Computed values

C28H10F8Te4 (P21/c, #14)
functional: PBE0-1/3
computed band gap: 2.86 eV

La3SeO3 (R-3, #148)
functional: HSE06
computed band gap: 0.73 eV

LiBi4Nb3O14 (C2/c), +3% shear strain between [001] and [010]
functional: DSH+SOC
computed band gap: 4.46 eV
observed: unstrained LiBi4Nb3O14 (C2/c): band gap = 3.0 eV

ordered GaSb2P2.5As0.5 (P3m1, #156)
functional: HSE06
computed band gap: 0.00 eV

FeSbO4 (C2, #5)
functional: LC-ωPBE
computed band gap: 9.68 eV

Zn2NiSc3 (P-3m1, #164), at 12 GPa
functional: LDA
computed band gap: 0.00 eV

VZrSi2O7 (C2, #5), spins ferromagnetic
functional: RS-DDH
computed band gap: 3.32 eV

ordered Ge0.5Si0.5O2 (Cmmm, #65)
functional: GW (G₀W₀@HSE06)
computed band gap: 6.67 eV

RuSr3O6 (C2/m, #12), -1.5% uniaxial strain along [100], other dimensions held
functional: PBEsol
computed band gap: 0.00 eV

ordered BaAl0.5Ga0.5SnH (P3m1, #156), +0.75% uniaxial strain along [0001]
functional: HSE06
computed band gap: 0.99 eV

SnAuCu4 (C2, #5)
functional: HSE12s
computed band gap: 0.00 eV

Ag2BaSiO3Se (Cmm2, #35)
functional: mBJ
computed band gap: 1.61 eV

ordered In0.4Ga0.6P0.8Sb0.2 (R3m, #160), -4.5% uniaxial strain along [11-20]
functional: HSE06
computed band gap: 0.00 eV

Ag2MgGeTe4 (I-42m, #121)
functional: rSCAN
computed band gap: 0.33 eV

C6H4IN3 (Fdd2, #43)
functional: DD-r2SCANH+SOC
computed band gap: 4.87 eV

TiBr2I2 (Cmmm)
functional: HSE06+D3(BJ)
computed band gap: 1.20 eV

MgCd5S2Te4 (P3m1)
functional: r2SCAN
computed band gap: 0.68 eV

Hf2FeIn (P4/mmm)
functional: HSE06
computed band gap: 0.00 eV

Pd5Hg (P4/mmm)
functional: r2SCAN
computed band gap: 0.00 eV

GeSnC (Imma, #74)
functional: r2SCAN
computed band gap: 0.00 eV

Cu4As6N12O (I-43m, #217)
functional: PBEsol
computed band gap: 0.00 eV

Au2CuP (P4/mmm)
functional: r2SCAN
computed band gap: 0.00 eV

Pb7Gd3 (Cmmm, #65), on the lattice of Gd3Sn7
functional: HSE06
computed band gap: 0.00 eV

SnPbS2 (Amm2, #38), +1% biaxial strain in the (001) plane
functional: HSE06
computed band gap: 1.25 eV
observed: unstrained SnPbS2 (Pnma): optical gap = 1.05 eV